Simulation summary

compound & symmetry & system & theory & remark & result & expt. \\
\hline
AgMo3 & P4/mmm & - & PET-MAD-S 1.6 (machine-learned potential) & doubtful: it relaxed to a cell whose proportions differ from the given one's by over 8% & energy of formation 0.49 eV/atom & - \\
ordered Sn0.1Si0.4Ge0.5 & I-4m2 & +1% [110] uniaxial strain, lateral dimensions fixed & TPSS & - & theoretical smallest direct gap 0.204 eV & - \\
Ge1 S1 Se1 & P3m1 & - & PBE+D3(BJ) & without LO-TO splitting & top optical phonon 353 cm-1 & - \\
As1 Ga1 In2 N2 & Imm2 & - & PET-OMAD-S (machine-learned potential) & - & volume 17.5 Å³/atom & - \\
Al1 Ga1 In2 O4 & P-31m & - & PET-OMAD-S (machine-learned potential) & - & volume 12.3 Å³/atom & - \\
ordered GaP0.25As0.75 & I-42m & - & MACE-MPA-0 (machine-learned potential) & - & energy of formation -0.38 eV/atom & - \\
Bi1 Ga3 Hg3 Li1 & P4mm & at the lattice parameters of LiTl3Ga3Bi & WC & - & density of states within about 0.2 eV of the Fermi level 0.403 states/eV per atom & - \\
As2 O6 Sr1 & P-31m & - & HSE06@PBE & - & theoretical smallest direct gap 5.603 eV & - \\
ordered Ge0.25Si0.75 & Cm & - & DFT (PBE) & - & volume 22.9 Å³/atom & - \\
Al1 Ir1 Ru1 Ti1 & P4mm & (110) in-plane biaxial strain of +3.6% & DFT (PBE) & - & volume 14.9 Å³/atom & - \\
SnGe2Si3N8 & C2/m & - & DFT-LDA & - & hole mass (harmonic mean over directions) 0.644 m_e & - \\
V9FeO15F5 & Amm2 & - & PBE+U & - & energy of formation -2.57 eV/atom & - \\
BeSeO4 & I-4 & - & r2SCAN meta-GGA & - & theoretical smallest direct gap 5.516 eV & - \\
NiCo2S4 & Fd-3m & +1.6% uniaxial strain along [110] & r2SCAN meta-GGA & - & density of states within about 0.4 eV of the Fermi level 0.495 states/eV per atom & - \\
zinc-blende GaSb & F-43m & - & DFT (PBEsol) & - & bulk modulus 51 GPa & bulk modulus 56 GPa (polycrystal, 298 K) \\
AlPO4 & I-4 & -1.5% biaxial strain in the (001) plane & MACE-MPA-0 (machine-learned potential) & without LO-TO splitting & top optical phonon 1077 cm-1 & - \\
Ce1 Sm1 & P4/mmm & - & PET-OMat-S (machine-learned potential) & - & energy of formation 0.10 eV/atom & - \\
Al2 Co1 Cu1 & P4/mmm & - & DFT-LDA & doubtful: it includes the strain energy of another functional's geometry & energy of formation -0.44 eV/atom & - \\
HfVN2 & P4/mmm & on the lattice of HfNbN2 & DFT (PBE) & - & density of states within about 0.2 eV of the Fermi level 0.704 states/eV per atom; mean Fermi velocity 3.357 10⁵ m/s; spin polarisation near the Fermi level 55.91 %; largest spin moment on one atom 1.608 μB & - \\
Ca6SnBiN2 & Fm-3m & - & AM05 & - & volume 22.9 Å³/atom & - \\
Al1 La5 O9 & P3m1 & - & DFT (PBEsol) & doubtful & hole mass (harmonic mean over directions) 7.572 m_e & - \\
Nb1 O2 Se1 Sr1 & P4/mmm & under an applied pressure of 15 GPa & DFT-LDA & doubtful & density of states within about 0.2 eV of the Fermi level 0.261 states/eV per atom & - \\
Zn2AsBr & P2 & - & PBE+D3(BJ) & - & lattice constant a 7.045 Å; lattice constant b 4.109 Å; lattice constant c 9.392 Å; density 5.232 g/cm³; mean distance to the nearest neighbour 2.418 Å; β of the conventional cell 90.22 ° & - \\
WVSe2Te2 & - & sheet, +6% uniaxial strain along a shortest lattice vector, other dimensions held & DFT (PBEsol) & doubtful & energy relative to the unstrained cell 18.28 meV/atom & - \\